DFT results

Compound	Case	Method	Remark	Binding energy E_b of the yttrium 3d5/2 level with respect to the vacuum level of the surface without adsorbates (calibrated to one measured line) [eV]
bare (111) slab of bixbyite-phase Y₂O₃	surface Y atom (bonded to 5 O, and to S of the adsorbate; 0.9 Å below the adsorbate-free surface's top heavy atom; one of 3 alike) beside reacted EtSH (split into C2H5S (on Y) and H (on O)), surface coverage 0.52 nm⁻²	HSE06 ΔSCF on r²SCAN+rVV10 geometries	its lab check passed, but had no case like this; its calibration, in a metal, may not carry over; other products may be lower; less sure for a transition metal in a compound	161.01